self-trapped holes (a peroxide at charge +2) in amorphous In-Ga-Zn oxide (In:Ga:Zn = 1:1:2) was studied in HSE06 hybrid DFT (remark: a learned potential made the glass; not checked against measurements, and a related check on crystals missed), where its site-to-site standard deviation of the +2/0 thermodynamic transition level measured from the valence band maximum (sites at the valence band edge) equals 0.13 eV.